DFT results

OH adsorbed on α-cristobalite SiO2(101) with 4.9 Si-CH3 per nm², coverage 0.61 per nm², reacted: its O on 1 Si, CH3 came loose from the slab, and in the surface 1 Si-C bond opened / rev-vdW-DF2//r2SCAN+rVV10 (remark: not checked against measurements; other products may be lower) / reactive adsorption energy relative to the gas-phase molecule (negative = exothermic): -2.03 eV
EtCOOH adsorbed on Si(100)-(2×1), with one Cl on each dimer atom, coverage 0.85 per nm², reacted: 1 of its O on 1 Si, 1 of its C on 1 Si, inserted into a surface bond, and in the surface 1 Si-Si bond opened / ωB97M-V//r2SCAN+rVV10 (remark: not checked against measurements; other products may be lower) / reactive adsorption energy relative to the gas-phase molecule (negative = exothermic): -0.67 eV